DFT results

Q: What does HSE06 give for Ba$_{2}$PbSiSe$_{6}$ (C2) (remark: doubtful: the cell and its end members may not have kept one structure)?
A: The energy of mixing from BaSiSe3 and BaPbSe3 in the C2/m structure is 41.70 meV/atom.